{"formula": "Cr2MoO9", "sg": "Cmmm", "xc": "r²SCAN", "remark": "doubtful: it includes the strain energy of another functional's geometry", "enthalpy of formation [eV per atom]": -1.51}
{"formula": "HgMg5Te6", "sg": "P3m1, trigonal", "xc": "LDA", "enthalpy of formation [eV per atom]": -0.72}
{"formula": "LiBSiO4", "sg": "I-4, tetragonal", "xc": "r²SCAN", "remark": "doubtful: it includes the strain energy of another functional's geometry", "enthalpy of formation [eV per atom]": -2.73}
{"formula": "ZrNbO4", "sg": "P21", "xc": "SevenNet-0 (machine-learned potential)", "enthalpy of formation [eV per atom]": -2.88}
{"formula": "ScBSb2", "sg": "Pmma, orthorhombic", "xc": "rev-vdW-DF2", "enthalpy of formation [eV per atom]": 0.24}
{"formula": "V2S2SeTe", "sg": "P3m1", "xc": "r²SCAN+rVV10", "remark": "doubtful: it includes the strain energy of another functional's geometry", "enthalpy of formation [eV per atom]": -0.84}
{"formula": "GaBP2", "sg": "P-4m2, tetragonal", "xc": "PET-OMat-S (machine-learned potential)", "enthalpy of formation [eV per atom]": -0.20}
{"formula": "TaNbO5", "sg": "Pm", "xc": "r²SCAN", "remark": "doubtful: it includes the strain energy of another functional's geometry", "enthalpy of formation [eV per atom]": -2.91}
{"formula": "Ta3Ti3C4Si2", "sg": "P3m1, trigonal", "xc": "PET-OMat-S (machine-learned potential)", "enthalpy of formation [eV per atom]": -0.76}
{"formula": "Ba2SbNbO6", "sg": "P4/mmm, tetragonal", "xc": "PBE", "enthalpy of formation [eV per atom]": -2.42}
{"formula": "CaMn6O8", "sg": "Fm-3m", "xc": "PBE+U", "enthalpy of formation [eV per atom]": -1.99}
{"formula": "MnMgTe2", "sg": "P-4m2, tetragonal", "xc": "SevenNet-0+D3(BJ) (machine-learned potential)", "enthalpy of formation [eV per atom]": -0.43}
{"formula": "TaVWC3", "sg": "Imm2", "xc": "LDA", "remark": "doubtful: it includes the strain energy of another functional's geometry", "enthalpy of formation [eV per atom]": -0.37}
{"formula": "PbSnOCl2", "sg": "Pmmn", "xc": "PBEsol", "enthalpy of formation [eV per atom]": -1.19}
{"formula": "NbBiBa2O6", "sg": "P4/mmm, tetragonal", "xc": "SCAN", "remark": "doubtful: it includes the strain energy of another functional's geometry", "enthalpy of formation [eV per atom]": -2.53}
{"formula": "InMgGe", "sg": "F-43m, cubic", "xc": "r²SCAN", "enthalpy of formation [eV per atom]": 0.01}
{"formula": "D022 Al3Ta", "xc": "SevenNet-0 (machine-learned potential)", "enthalpy of formation [eV per atom]": -0.32, "measured": "formation enthalpy = -95.3 kJ/mol (298 K, Knudsen effusion mass spectrometry)"}
{"formula": "SnMn3N", "sg": "P-4m2, tetragonal", "xc": "PBE", "remark": "doubtful", "enthalpy of formation [eV per atom]": -0.18}
{"formula": "Mn2Nb2TaSc", "sg": "Imm2, orthorhombic", "xc": "SevenNet-0 (machine-learned potential)", "enthalpy of formation [eV per atom]": 0.04}
{"formula": "Sr2Cs2BrCl5", "sg": "I4/mmm, tetragonal", "xc": "r²SCAN", "enthalpy of formation [eV per atom]": -2.57}
{"formula": "GaIr3", "sg": "Pm-3m, cubic", "xc": "PBEsol", "enthalpy of formation [eV per atom]": -0.03}
{"formula": "SnMoS3Se", "sg": "Pm, monoclinic", "xc": "r²SCAN+rVV10", "enthalpy of formation [eV per atom]": -0.44}
{"formula": "NbTiSi4", "sg": "Amm2, orthorhombic", "xc": "BLYP", "remark": "doubtful: it includes the strain energy of another functional's geometry", "enthalpy of formation [eV per atom]": -0.16}
{"formula": "Mg3CdTe4", "sg": "Cm, monoclinic", "xc": "LAK", "remark": "doubtful: it includes the strain energy of another functional's geometry", "enthalpy of formation [eV per atom]": -0.87}